Relaxed structures from a DFT study of the aqueous cleavage of the Ge-O bond of Ge(OH)3-OGe(OH)3 (a cluster model of GeO2) by HF2⁻; 3 further explicit waters

They can include metastable forms and fragments. Learned potentials proposed many of the starting structures.

An intermediate (2 F, 2 Ge, 13 H and 10 O atoms, charge -1, singlet), relaxed in B3LYP-D4 in a continuum of water:
27
pbc="F F F"
O 1.015 -2.227 -1.535
Ge 0.008 -1.681 -0.18
O 0.199 -2.987 0.995
O -1.698 -1.542 -0.695
O 0.556 -0.121 0.448
Ge -0.519 1.315 0.978
O 0.951 2.329 1.188
O -1.209 0.379 2.366
O -1.409 1.26 -0.618
F 0.192 -0.88 -3.777
F -1.599 2.779 1.47
O -0.457 -1.99 3.43
O 2.522 0.873 -1.192
O 0.315 1.25 -2.725
H 0.752 -1.793 -2.378
H -0.025 -2.682 1.915
H -1.9 -0.589 -0.82
H 0.687 3.216 1.479
H -1.845 0.922 2.858
H -2.11 1.932 -0.64
H 0.221 0.078 -3.325
H 0.329 -1.842 3.977
H -0.713 -1.092 3.099
H 3.008 0.119 -1.559
H 1.914 0.477 -0.519
H -0.366 1.288 -2.004
H 1.182 1.207 -2.237
